Computed values

crystal & theory & remark & result \\
\hline
the Σ83 (735)[11-2] symmetric tilt grain boundary in fcc Al & RPBE & the same calculation in r2SCAN missed its lab check & grain boundary energy per unit area 0.507 J m⁻² \\
Σ37 (743)[-111] symmetric tilt grain boundary in CsCl-type RhAl & DFT-r2SCAN & not checked against measurements; may depend on the cell's size & grain boundary energy per unit area 1.273 J m⁻²; interfacial excess volume per unit area 0.29 Å \\
Σ5 (001) twist grain boundary in fcc Cu & DFT-PBEsol & the same calculation in r2SCAN missed its lab check & grain boundary energy per unit area 0.859 J m⁻² \\
Σ5 (110)/(7-10)[001] asymmetric tilt grain boundary in bcc Mo & DFT-r2SCAN & this method missed its lab check & grain boundary energy per unit area 2.204 J m⁻²; interfacial excess volume per unit area 0.24 Å \\
Σ29 (423)[11-2] symmetric tilt grain boundary in bcc W & DFT-r2SCAN & this method missed its lab check & grain boundary energy per unit area 2.698 J m⁻²; grain boundary excess volume per unit area 0.27 Å \\
the Σ43 (335)[1-10] symmetric tilt grain boundary in fcc Ir & DFT-r2SCAN & this method missed its lab check & grain boundary energy per unit area 1.444 J m⁻²; interfacial excess volume per unit area 0.22 Å \\
Σ3 (110) twist grain boundary in fcc Rh & DFT-r2SCAN & this method missed its lab check & grain boundary energy per unit area 1.226 J m⁻²; interfacial excess volume per unit area 0.32 Å \\
asymmetric 43° grain boundary in hexagonal close-packed ruthenium with boundary planes (-6 4 2 11)/(3 -2 -1 -1) & DFT-r2SCAN & not checked against measurements & grain boundary energy per unit area 2.16 J m⁻² \\
(311) twin boundary of C11b-MoSi2 & DFT-PBEsol & not checked against measurements & grain boundary energy per unit area 2.260 J m⁻² \\
asymmetric 40.5° grain boundary (5 -14 3)/(-5 -13 6) (Σ23) in CsCl-type IrAl & DFT-r2SCAN & not checked against measurements & grain boundary energy per unit area 1.55 J m⁻² \\
Σ3 (55-1)/(117)[1-10] asymmetric tilt grain boundary of CsCl-structured RuAl & DFT-r2SCAN & not checked against measurements & grain boundary energy per unit area 1.428 J m⁻²; interfacial excess volume per unit area 0.33 Å \\
67°-misoriented asymmetric (-4 7 -1)/(1 -6 13) grain boundary in C11b-phase WSi2 & RPBE & not checked against measurements & grain boundary energy per unit area 1.99 J m⁻² \\
Σ25(534)[11-2] symmetric tilt GB in bcc Nb & RPBE & the same calculation in r2SCAN missed its lab check; may depend on the cell's size & grain boundary energy per unit area 1.012 J m⁻² \\
the Σ39 (111) twist grain boundary in diamond-cubic Si & DFT-PBEsol & not checked against measurements & grain boundary energy per unit area 0.517 J m⁻² \\
asymmetric 48.9° grain boundary (1 -4 0)/(-10 -2 7) (Σ51) in CsCl-type OsAl & DFT-PBEsol & not checked against measurements; a lower structure may exist & grain boundary energy per unit area 1.51 J m⁻² \\
asymmetric 50.1° grain boundary (2 -3 0)/(-2 8 -7) (Σ39) in L12 Al3Sc & RPBE & not checked against measurements & grain boundary energy per unit area 0.99 J m⁻² \\